Q: What does PBEsol on HSE06 geometries give for the Cl-Mg pair (Cl_O–Mg_Ga) in beta-gallium sesquioxide (C2/m) (charge +1, spin 1/2, on the O site with 3 Ga at a mean 1.91 Å and the Ga site with 6 O at a mean 2.00 Å, about C1 symmetry, nucleus: Ga with 4 O at 1.81 to 1.92 Å, 1.92 Å from the atom with the most spin) (remark: the isotropic part lacks core polarization)?
A: The isotropic ⁶⁹Ga hyperfine coupling a is -60.6 MHz and the axial ⁶⁹Ga hyperfine coupling b (A∥ = a + 2b) is 1.89 MHz.

Task: estimate the PBEsol on HSE06 geometries result for Cd on Ga's site next to interstitial Li in wurtzite GaN (P63mc) (charge +1, spin 1/2, about Cs symmetry, nucleus: Ga with 4 N at 1.92 to 2.00 Å and 1 Li at 2.41 Å, 5.25 Å from the atom with the most spin, mean of 2 alike) (remark: the isotropic part lacks core polarization).
Answer: isotropic ⁶⁹Ga hyperfine coupling a -12.3 MHz and axial ⁶⁹Ga hyperfine coupling b (A∥ = a + 2b) 1.89 MHz

Q: What does DD-PBE0 on HSE06 geometries give for interstitial W (W_i) in gallium monoarsenide (GaAs) (charge +2, spin 1, about C3v symmetry, nucleus: Ga with 4 As at 2.44 to 2.48 Å, 4.72 Å from the atom with the most spin, mean of 6 alike) (remark: the isotropic part lacks core polarization)?
A: The isotropic ⁶⁹Ga hyperfine coupling a is 8.93 MHz and the axial ⁶⁹Ga hyperfine coupling b (A∥ = a + 2b) is 0.83 MHz.